Calculated properties

| formula | space group | system | theory | remark | result |
|---|---|---|---|---|---|
| D022 Al3Ti | - | TiAl3 prototype, Pearson symbol tI8 | RPBE + Boltzmann transport | the same calculation in r2SCAN missed its lab check | a-axis phonon-limited resistivity at 673 K 27.2 micro-ohm cm; electrical resistivity due to phonon scattering at 673 K, current along c 29.1 micro-ohm cm; ρ_ph,avg at 673 K (average over directions) 27.8 micro-ohm cm |
| CuS2 | Pnnm, no. 58 | - | r²SCAN + Boltzmann transport | this method missed its lab check | a-axis phonon-limited resistivity at 673 K 40.5 micro-ohm cm; phonon-limited electrical resistivity along b at 673 K 61.5 micro-ohm cm; electrical resistivity due to phonon scattering at 673 K, current along c 57.6 micro-ohm cm; ρ_ph,avg at 673 K (average over directions) 51.5 micro-ohm cm |
| CaNi2Si | P6_3/mmc, no. 194 | - | RPBE + Boltzmann transport | the same calculation in r2SCAN missed its lab check | a-axis phonon-limited resistivity at 673 K 21.3 micro-ohm cm; electrical resistivity due to phonon scattering at 673 K, current along c 122 micro-ohm cm; ρ_ph,avg at 673 K (average over directions) 29.3 micro-ohm cm |
| theta-CuGa2 | - | - | r²SCAN + Boltzmann transport | this method missed its lab check | a-axis phonon-limited resistivity at 673 K 15.1 micro-ohm cm; electrical resistivity due to phonon scattering at 673 K, current along c 22.0 micro-ohm cm; ρ_ph,avg at 673 K (average over directions) 16.8 micro-ohm cm |
| CrB-type ZrSi | - | - | RPBE + Boltzmann transport | the same calculation in r2SCAN missed its lab check | a-axis phonon-limited resistivity at 673 K 39.0 micro-ohm cm; phonon-limited electrical resistivity along b at 673 K 37.6 micro-ohm cm; electrical resistivity due to phonon scattering at 673 K, current along c 29.6 micro-ohm cm; ρ_ph,avg at 673 K (average over directions) 34.9 micro-ohm cm |
| CrB-type YSi | Cmcm, no. 63 | - | r²SCAN with spin–orbit coupling + Boltzmann transport | the same calculation in r2SCAN missed its lab check | a-axis phonon-limited resistivity at 673 K 176 micro-ohm cm; phonon-limited electrical resistivity along b at 673 K 91.3 micro-ohm cm; electrical resistivity due to phonon scattering at 673 K, current along c 28.5 micro-ohm cm; ρ_ph,avg at 673 K (average over directions) 58.0 micro-ohm cm |
| YAu2 | I4/mmm, no. 139 | - | r²SCAN + Boltzmann transport | this method missed its lab check | a-axis phonon-limited resistivity at 673 K 28.1 micro-ohm cm; electrical resistivity due to phonon scattering at 673 K, current along c 21.3 micro-ohm cm; ρ_ph,avg at 673 K (average over directions) 25.4 micro-ohm cm |
| YPd | Cmcm, no. 63 | - | r²SCAN with spin–orbit coupling + Boltzmann transport | the same calculation in r2SCAN missed its lab check | a-axis phonon-limited resistivity at 673 K 36.5 micro-ohm cm; phonon-limited electrical resistivity along b at 673 K 64.1 micro-ohm cm; electrical resistivity due to phonon scattering at 673 K, current along c 26.2 micro-ohm cm; ρ_ph,avg at 673 K (average over directions) 36.9 micro-ohm cm |
| WRh3 | P6_3/mmc, no. 194 | - | r²SCAN with spin–orbit coupling + Boltzmann transport | the same calculation in r2SCAN missed its lab check | a-axis phonon-limited resistivity at 673 K 54.9 micro-ohm cm; electrical resistivity due to phonon scattering at 673 K, current along c 46.3 micro-ohm cm; ρ_ph,avg at 673 K (average over directions) 51.7 micro-ohm cm |
| TaMoN | P4/nmm, no. 129 | - | r²SCAN with spin–orbit coupling + Boltzmann transport | the same calculation in r2SCAN missed its lab check; the phonons aren't converged; the lattice has imaginary phonons at 295 K in one or more functionals | a-axis phonon-limited resistivity at 673 K 23.0 micro-ohm cm; electrical resistivity due to phonon scattering at 673 K, current along c 178 micro-ohm cm; ρ_ph,avg at 673 K (average over directions) 32.4 micro-ohm cm |
| CaNi2P2 | I4/mmm, no. 139 | - | RPBE + Boltzmann transport | the same calculation in r2SCAN missed its lab check | a-axis phonon-limited resistivity at 673 K 47.6 micro-ohm cm; electrical resistivity due to phonon scattering at 673 K, current along c 25.4 micro-ohm cm; ρ_ph,avg at 673 K (average over directions) 36.9 micro-ohm cm |
| Au2Be | I4/mmm, no. 139 | - | r²SCAN + Boltzmann transport | this method missed its lab check | a-axis phonon-limited resistivity at 673 K 19.5 micro-ohm cm; electrical resistivity due to phonon scattering at 673 K, current along c 19.3 micro-ohm cm; ρ_ph,avg at 673 K (average over directions) 19.4 micro-ohm cm |
| SrCu2Ga | R-3m, no. 166 | - | PBEsol + Boltzmann transport | the same calculation in r2SCAN missed its lab check | a-axis phonon-limited resistivity at 673 K 22.0 micro-ohm cm; electrical resistivity due to phonon scattering at 673 K, current along c 141 micro-ohm cm; ρ_ph,avg at 673 K (average over directions) 30.6 micro-ohm cm |
| C49 HfSi2 | - | - | r²SCAN with spin–orbit coupling + Boltzmann transport | the same calculation in r2SCAN missed its lab check | a-axis phonon-limited resistivity at 673 K 38.2 micro-ohm cm; phonon-limited electrical resistivity along b at 673 K 101 micro-ohm cm; electrical resistivity due to phonon scattering at 673 K, current along c 30.8 micro-ohm cm; ρ_ph,avg at 673 K (average over directions) 43.7 micro-ohm cm |
| C40 VSi2 | - | - | RPBE + Boltzmann transport | the same calculation in r2SCAN missed its lab check | a-axis phonon-limited resistivity at 673 K 143 micro-ohm cm; electrical resistivity due to phonon scattering at 673 K, current along c 72.8 micro-ohm cm; ρ_ph,avg at 673 K (average over directions) 108 micro-ohm cm |
| Y2Rh3Ge | R-3m | - | r²SCAN + Boltzmann transport | this method missed its lab check | a-axis phonon-limited resistivity at 673 K 93.1 micro-ohm cm; electrical resistivity due to phonon scattering at 673 K, current along c 38.1 micro-ohm cm; ρ_ph,avg at 673 K (average over directions) 62.9 micro-ohm cm |
| NiAs-type RhTe | - | - | PBEsol + Boltzmann transport | the same calculation in r2SCAN missed its lab check | a-axis phonon-limited resistivity at 673 K 53.8 micro-ohm cm; electrical resistivity due to phonon scattering at 673 K, current along c 46.8 micro-ohm cm; ρ_ph,avg at 673 K (average over directions) 51.2 micro-ohm cm |
| tetragonal Mo5Si3 | I4/mcm, no. 140 | - | r²SCAN + Boltzmann transport | this method missed its lab check; the mean free path is too short for Boltzmann transport to be reliable | a-axis phonon-limited resistivity at 673 K 100 micro-ohm cm; electrical resistivity due to phonon scattering at 673 K, current along c 116 micro-ohm cm; ρ_ph,avg at 673 K (average over directions) 105 micro-ohm cm |
| LaCu2 | P6/mmm | - | r²SCAN with spin–orbit coupling + Boltzmann transport | the same calculation in r2SCAN missed its lab check | a-axis phonon-limited resistivity at 673 K 39.5 micro-ohm cm; electrical resistivity due to phonon scattering at 673 K, current along c 65.5 micro-ohm cm; ρ_ph,avg at 673 K (average over directions) 45.5 micro-ohm cm |
| C49 TiSi2 | - | - | RPBE + Boltzmann transport | the same calculation in r2SCAN missed its lab check | a-axis phonon-limited resistivity at 673 K 37.9 micro-ohm cm; phonon-limited electrical resistivity along b at 673 K 101 micro-ohm cm; electrical resistivity due to phonon scattering at 673 K, current along c 37.6 micro-ohm cm; ρ_ph,avg at 673 K (average over directions) 47.7 micro-ohm cm |
| Hf2Si | I4/mcm, no. 140 | - | RPBE + Boltzmann transport | the same calculation in r2SCAN missed its lab check | a-axis phonon-limited resistivity at 673 K 85.0 micro-ohm cm; electrical resistivity due to phonon scattering at 673 K, current along c 31.1 micro-ohm cm; ρ_ph,avg at 673 K (average over directions) 53.9 micro-ohm cm |
| Ti2AlC MAX phase | P6_3/mmc, no. 194 | - | r²SCAN + Boltzmann transport | this method missed its lab check | a-axis phonon-limited resistivity at 673 K 23.0 micro-ohm cm; electrical resistivity due to phonon scattering at 673 K, current along c 87.5 micro-ohm cm; ρ_ph,avg at 673 K (average over directions) 30.5 micro-ohm cm |
| CrB-type HfAl | Cmcm | - | r²SCAN + Boltzmann transport | this method missed its lab check | a-axis phonon-limited resistivity at 673 K 33.3 micro-ohm cm; phonon-limited electrical resistivity along b at 673 K 94.7 micro-ohm cm; electrical resistivity due to phonon scattering at 673 K, current along c 81.2 micro-ohm cm; ρ_ph,avg at 673 K (average over directions) 56.7 micro-ohm cm |
| LaOs2Si2 | I4/mmm, no. 139 | - | RPBE + Boltzmann transport | the same calculation in r2SCAN missed its lab check | a-axis phonon-limited resistivity at 673 K 65.9 micro-ohm cm; electrical resistivity due to phonon scattering at 673 K, current along c 30.4 micro-ohm cm; ρ_ph,avg at 673 K (average over directions) 47.4 micro-ohm cm |
| orthorhombic NiSi | Pnma, no. 62 | - | PBEsol + Boltzmann transport | the same calculation in r2SCAN missed its lab check | a-axis phonon-limited resistivity at 673 K 21.0 micro-ohm cm; phonon-limited electrical resistivity along b at 673 K 22.0 micro-ohm cm; electrical resistivity due to phonon scattering at 673 K, current along c 21.9 micro-ohm cm; ρ_ph,avg at 673 K (average over directions) 21.6 micro-ohm cm |
| YNi2Si2 | I4/mmm, no. 139 | - | RPBE + Boltzmann transport | the same calculation in r2SCAN missed its lab check | a-axis phonon-limited resistivity at 673 K 48.6 micro-ohm cm; electrical resistivity due to phonon scattering at 673 K, current along c 26.7 micro-ohm cm; ρ_ph,avg at 673 K (average over directions) 38.2 micro-ohm cm |
| Pd5AgP | P4/mmm, no. 123 | - | PBEsol + Boltzmann transport | the same calculation in r2SCAN missed its lab check | a-axis phonon-limited resistivity at 673 K 20.2 micro-ohm cm; electrical resistivity due to phonon scattering at 673 K, current along c 26.3 micro-ohm cm; ρ_ph,avg at 673 K (average over directions) 21.9 micro-ohm cm |
| δ-Pd2Al3 | P-3m1, no. 164 | - | r²SCAN + Boltzmann transport | this method missed its lab check | a-axis phonon-limited resistivity at 673 K 13.6 micro-ohm cm; electrical resistivity due to phonon scattering at 673 K, current along c 18.9 micro-ohm cm; ρ_ph,avg at 673 K (average over directions) 15.0 micro-ohm cm |
| alpha-ThSi2-type LaSi2 | - | - | PBEsol + Boltzmann transport | the same calculation in r2SCAN missed its lab check | a-axis phonon-limited resistivity at 673 K 49.9 micro-ohm cm; electrical resistivity due to phonon scattering at 673 K, current along c 46.3 micro-ohm cm; ρ_ph,avg at 673 K (average over directions) 48.7 micro-ohm cm |
| Ni2B | I4/mcm | - | PBEsol + Boltzmann transport | the same calculation in r2SCAN missed its lab check | a-axis phonon-limited resistivity at 673 K 24.8 micro-ohm cm; electrical resistivity due to phonon scattering at 673 K, current along c 15.7 micro-ohm cm; ρ_ph,avg at 673 K (average over directions) 20.8 micro-ohm cm |
| CaCu2Ge2 | I4/mmm, no. 139 | - | PBEsol + Boltzmann transport | the same calculation in r2SCAN missed its lab check | a-axis phonon-limited resistivity at 673 K 28.7 micro-ohm cm; electrical resistivity due to phonon scattering at 673 K, current along c 16.5 micro-ohm cm; ρ_ph,avg at 673 K (average over directions) 23.1 micro-ohm cm |
| cuprostibite (Cu2Sb) | - | - | r²SCAN + Boltzmann transport | this method missed its lab check | a-axis phonon-limited resistivity at 673 K 20.5 micro-ohm cm; electrical resistivity due to phonon scattering at 673 K, current along c 26.1 micro-ohm cm; ρ_ph,avg at 673 K (average over directions) 22.1 micro-ohm cm |